Calculated properties

Task: estimate the r2SCAN+rVV10 result for Lu-substituted AlN in the layered hexagonal phase, kept flat, with Lu at 16.7% cation-site occupancy (clamped to the wurtzite phase's (0001) plane at -2% biaxial strain, one quasi-random Al40Lu8N48 cell).
Answer: mean Bader charge of Al 2.51 e, mean Bader charge of Lu 1.90 e and mean Bader charge of N -2.41 e

Q: What does LAK on r2SCAN geometries give for an O atom (neighbours Zn at 1.83 Å (which has 4 O), Zn at 1.95 Å (4 O), In at 2.13 Å (5 O); 2.4 Å from the defect) at interstitial H (charge -1; as H on metal; nearest metals In at 1.8 Å, In at 1.9 Å, Zn at 2.8 Å, Zn at 3.0 Å and Zn at 3.3 Å) in amorphous InGaZnO4 of low density (5.24 g/cm³) (remark: such values missed their lab check; a learned potential made the glass; usually not the lowest form at this charge; includes a lasting rearrangement of the glass)?
A: The quadrupole coupling C_Q of ¹⁷O is 4.82 MHz and the field-gradient asymmetry η is 0.04.

Task: estimate the LC-ωPBE-D3(BJ)/SMD//B3LYP-D4 result for Ta-O bond breaking by Cl⁻(aq) in Ta$_{2}$O$_{5}$ modeled as a TaO(OH)$_{2}$-OTaO(OH)$_{2}$ cluster (3 further explicit waters, etchant at 1 mol/L, a path on which the metal first binds the new group) (remark: this method missed its lab check; includes the metal's uptake of water; the metal may hold too few waters; forms with a further bridge, which can be much lower, were left out).
Answer: Gibbs energy of the reactant complex relative to the separated reactants (25 °C) -75.0 kJ/mol, Gibbs energy of the first transition state relative to the separated reactants (Ta-Cl forms, 25 °C) -43.6 kJ/mol, Gibbs energy of the intermediate relative to the separated reactants (with the bond whole and a new group other than water on the metal, 25 °C) -67.8 kJ/mol, Gibbs energy of the second transition state relative to the separated reactants (Ta-O breaks, 25 °C) -20.0 kJ/mol and Gibbs energy of the product complex relative to the separated reactants (25 °C) -31.4 kJ/mol

Q: What does r2SCAN with spin–orbit coupling + Boltzmann transport give for PtAg$_{3}$ in Pm-3m, cubic (remark: the same calculation in r2SCAN missed its lab check)?
A: The electron mean free path at 295 K, as ρλ over the phonon-limited resistivity is 38.4 nm and the current-weighted electron mean free path at 295 K is 41.4 nm.

Task: estimate the scalar-relativistic LDA result for the isolated neutral Tc–Ru diatomic system (lowest electronic state found, relative to the separate atoms) (remark: not checked against measurements).
Answer: interaction energy (1.3 Å apart) 31.55 eV, interaction energy (1.4 Å apart) 14.98 eV, interaction energy (1.5 Å apart) 5.033 eV, interaction energy (1.6 Å apart) -0.718 eV, interaction energy (1.8 Å apart) -5.372 eV and interaction energy (2 Å apart) -5.836 eV

Task: estimate the r2SCAN+rVV10//PBE0-D3(BJ) result for the gas-phase reaction BH2OC(CH3)(CHC(CH3)(O)) → CH3C(O)CHCCH2 + BH2OH (remark: not checked against measurements).
Answer: reaction enthalpy at 298 K 221.3 kJ/mol

Task: estimate the r2SCAN meta-GGA result for interstitial Al in HfSiO4 in I41/amd (remark: may be far off, from a poor partition).
Answer: Bader charge of the Al atom (defect charge +3) 2.59 e and Bader charge of the Al atom (defect charge +1) 2.57 e

Q: What does rev-vdW-DF2 give for the band of the Ge-H stretch of GeH bonded to three Si (one mode per cell) at the reacting site after the step AsH3(g) → AsH2* + H* (at neighbouring atoms of two dimers in one row (bare Si and bare Ge)) on bare silicon (001) surface with a 2×1 reconstruction (2.4 nm² cell) (remark: the product may have lower forms)?
A: The mean length of the stretching bonds is 1.549 Å.

Task: estimate the r2SCAN on r2SCAN+rVV10 geometries result for one H2O molecule in low-density amorphous SiO$_{2}$ (remark: not checked against measurements; the glass is a bond-switching model).
Answer: solution energy at the lowest site (from the free gas, negative if bound, median over 5 cells) -0.34 eV

Q: What does PBEsol ΔSCF on r2SCAN+rVV10 geometries give for a Si atom (bonded to N and 3 C; one of 2 alike) of intact adsorbed SiMe3(NHSiMe3) on distorted, bare (100) slab of cubic TaN (coverage 0.65 per nm²) (remark: its lab check passed, but had no case like this; the thin slab distorts; the surface is metastable, as it has a lower form; the slab is probably too thin, so it may be 0.4 eV off; at best metastable, as a reacted form is lower; the hole is probably overscreened in this small cell)?
A: The core-level Si 2p3/2 binding energy (from the Fermi level, calibrated to one measured line) is 102.29 eV.

Q: What does HSE06 hybrid DFT give for the point defect $\mathrm{Fe_{Hf}}$ in HfZrO$_{4}$ (HZO) in Pc, monoclinic (polar orthorhombic phase, Hf and Zr in alternate (001) planes, charge 0, spin 3, about C1 symmetry, nucleus: Hf with 7 O at 2.02 to 2.31 Å, 4.0 Å from the atom with the most spin) (remark: a lower, rearranged state exists)?
A: The net spin on the atom (in its Voronoi cell) is -0.009 electrons and the net d spin on the atom (in its PAW sphere) is -0.009 electrons.

Task: estimate the PBEsol + dilute-defect thermodynamics result for the point defect $\mathrm{Al_{Pt}}$ in PtAl$_{2}$ (platinum dialuminide) in Fm-3m, cubic (remark: not checked against measurements).
Answer: effective formation energy at low temperature (stoichiometric crystal) 1.22 eV

Q: What does RPBE//rev-vdW-DF2 give for the surface step Si$_{3}$H$_{8}$* + F* ⟶ SiH$_{3}$SiH$_{2}$SiH$_{2}$* + HF* on tetragonal MoSi$_{2}$(112) terminated by Si (remark: not checked against measurements)?
A: The reaction energy (each species adsorbed separately) is 0.78 eV.

Q: What does HSE06 hybrid DFT give for O adatom on free-standing monolayer GaS (remark: the same atoms are lower as another defect; such values missed their lab check)?
A: The transition level above valence band (0/-1) is 3.42 eV, the transition level below conduction band (0/-1) is -0.18 eV and the transition level relative to the vacuum level (0/-1) is -3.35 eV.

Q: What does DD-RSH-CAM give for interstitial Mg in 2H-WS2 in P63/mmc (remark: a lower state may be missing; a less sure level; may be too deep; a charge may not be stable; this method missed its lab check)?
A: The transition level above valence band (+2/+1) is 1.07 eV, the transition level below conduction band (+2/+1) is 0.55 eV, the transition level above valence band (+1/0) is 1.29 eV and the transition level below conduction band (+1/0) is 0.32 eV.

Task: estimate the r2SCAN ΔSCF on r2SCAN+rVV10 geometries result for a Cl atom (bonded to 3 Mo of the surface) of reacted HfCl4 (split into Cl3Hf (on Mo and O) and Cl (on Mo)) on Mo(110)-(2×1)-O (θ = 1/2, 3-fold hollow sites) (coverage 0.89 per nm²) (remark: its lab check passed, but had no case like this; other products may be lower).
Answer: core-level Cl 2p3/2 binding energy (from the Fermi level, calibrated to one measured line) 198.85 eV

Task: estimate the harmonic transition-state theory on r2SCAN+rVV10//rev-vdW-DF2 result for CH$_{3}$C(O)$_{2}$CHC(CH$_{2}$)O* → CH$_{3}$C(O)$_{2}$CHC(CH)O* + H* on Ru(10-11) (remark: the same calculation in rev-vdW-DF2 missed its lab check on barriers).
Answer: log10 of the forward rate constant in s⁻¹ (200 °C) 5.6, log10 of the forward rate constant in s⁻¹ (300 °C) 7.0, log10 of the forward rate constant in s⁻¹ (400 °C) 7.9 and log10 of the backward rate constant in s⁻¹ (300 °C, per site at unit coverages) 5.8

Q: What does HSE06 on r2SCAN geometries give for BN in F-43m (in shear on (111) along [-1-12], other stresses relaxed) (remark: on a coarse k-mesh that may miss the band edges)?
A: The band gap (at r2SCAN's highest stress) is 3.28 eV.

Task: estimate the rev-vdW-DF2//r2SCAN+rVV10 result for the reaction Hf(NEtMe)4 → C12H31HfN4* + H* (by C-H scission; Hf(NEtMe)4 = tetrakis(ethylmethylamido)hafnium) at a full inhibitor layer of ethanol (bound by EtOH → C2H5O* + ½ H2; 6.7 per nm²) on bare tungsten(110) (1.48 nm² cell) (remark: not checked against measurements; the inhibitors move aside, over an unknown barrier).
Answer: reaction energy (from the separated reactants to the adsorbed products) 0.97 eV

Task: estimate the r2SCAN + T-matrix and Boltzmann transport result for the point defect $\mathrm{Au_{Zn}}$ in zincite (zinc oxide) (charge -1, Au relaxed off the site, no free-carrier scattering, 1e20 defects/cm³) (remark: this method missed its lab check on dopants that give free carriers).
Answer: mean phonon-defect scattering rate from the mass change alone (1.5 THz) 10 ns⁻¹, mean phonon-defect scattering rate from the mass change alone (2 THz) 85 ns⁻¹, mean phonon-defect scattering rate from the mass change alone (3 THz) 29 ns⁻¹ and mean phonon-defect scattering rate from the mass change alone (4 THz) 26 ns⁻¹

Q: What does ωB97M-V without VV10//ωB97X-D3(BJ) give for gaseous ZnMe(GeH3) (name: (germyl)(methyl)zinc) (remark: not checked against measurements)?
A: The mean static electronic polarizability is 11.6 Å³.

Task: estimate the ωB97M-V//ωB97X-D3(BJ) result for the gas-phase dissociative ionization e⁻ + AlMe(NH2)2 → AlMe(NH2)⁺ + NH2 + 2 e⁻ (remark: not checked against measurements).
Answer: thermochemical threshold energy at 0 K 10.94 eV

Q: What does LAK on r2SCAN geometries give for an O atom (neighbours Ga at 1.82 Å (which has 4 O), Ga at 1.84 Å (4 O), Ga at 2.04 Å (4 O); 2.53 Å from the defect) at an O vacancy holding two H (charge 0; as two H on metals; the missing O was bonded to 3 Ga; nearest metals Ga at 1.8 Å, Ga at 1.8 Å, Ga at 2.5 Å, Ga at 3.1 Å and Ga at 3.5 Å) in Ga$_{2}$O$_{3}$ in the amorphous state (remark: such values missed their lab check; a learned potential made the glass)?
A: The quadrupole coupling C_Q of ¹⁷O is 5.08 MHz and the field-gradient asymmetry η is 0.78.

Task: estimate the HSE06 (partly with r2SCAN force constants) + T-matrix and Boltzmann transport result for the point defect $\mathrm{O_{N}}$ in wurtzite gallium nitride in P6$_{3}$mc, hexagonal (charge +1, no free-carrier scattering, 1e20 defects/cm³, averaged over directions) (remark: the same calculation in r2SCAN missed its lab check on dopants that give free carriers; the defect's scattering is probably a little low).
Answer: reduction of the lattice thermal conductivity at 300 K 19 % and added thermal resistivity at 300 K 0.96 m K/kW

Task: estimate the HSE06 (partly with r2SCAN force constants) + T-matrix and Boltzmann transport result for the point defect $\mathrm{S_{C}}$ in 4H-silicon carbide (4H polytype, hexagonal (h) C site, neutral, averaged over directions) (remark: the same calculation in r2SCAN missed its lab check; from a small supercell, whose images affect the defect strongly).
Answer: threshold defect concentration (lowering the lattice thermal conductivity at 300 K by 10%) 7.2e+18 cm⁻³ and threshold defect concentration (lowering the lattice thermal conductivity at 300 K by 50%) 1.4e+20 cm⁻³

Task: estimate the rev-vdW-DF2 result for atomic Cl on the Al/Ni-terminated NiAl(110) surface (1.4 Cl atoms/nm², most stable site).
Answer: largest displacement of a host atom 0.13 Å and strain energy of the host lattice 0.14 eV

Task: estimate the DFT (PBEsol) result for O on N's site in a stack of amorphous Al$_{2}$O$_{3}$ between TiN(001) electrodes with 5.2 more O per nm² (in the electrode's outer plane at interface 1, at a site bonded to 5 Ti, 8.6×10¹³ per cm²) (remark: one site in one model).
Answer: Bader charge of the O atom -1.32 e

Q: What does ωB97M-V/SMD//B3LYP-D4 with no outer waters give for [LaF$_{5}$]²⁻ dissolved in water (trigonal bipyramidal, singlet)?
A: The lowest Wiberg bond order from La to F is 0.44 and the highest Wiberg bond order from La to F is 0.47.

Task: estimate the CCSD(T)//ωB97X-D3(BJ) result for gaseous GeMeF2 (name: difluoro(methyl)germanium) (remark: not checked against measurements).
Answer: vertical ionization energy 9.45 eV, adiabatic ionization energy 8.23 eV, vertical electron affinity 1.88 eV, adiabatic electron affinity 2.51 eV and anion vertical detachment energy 3.03 eV

Task: estimate the HSE06+rVV10 on r2SCAN+rVV10 geometries result for lone Ti atom on a free-standing 1H-MoS$_{2}$ sheet, one layer thick, with Nb substituting for one Mo (remark: not checked against measurements; assumes that the spin changes freely).
Answer: barrier to pass through the sheet from where it lands 3.19 eV

Q: What does ωB97X-D3(BJ) give for gaseous Ni(dmap)⁺ (triplet, cation of: (1-dimethylamino-2-propoxo)nickel)?
A: The Hirshfeld charge on the Ni atom is 0.62 e, the Hirshfeld charge on the 1-dimethylamino-2-propoxo ligand is 0.38 e, the Hirshfeld spin population on the Ni atom is 1.49 and the Hirshfeld spin population on the 1-dimethylamino-2-propoxo ligand is 0.51.

Q: What does r2SCAN meta-GGA give for 2D NbOBr$_{2}$ (monolayer, NbOI$_{2}$ prototype) (at +4% strain along the metal-oxygen chain axis with the other axis held, in a form with the cell's two metals shifted opposite ways, on the polar form's lattice) (remark: not checked against measurements)?
A: The energy relative to the polar form is 26.60 meV per 8-atom cell.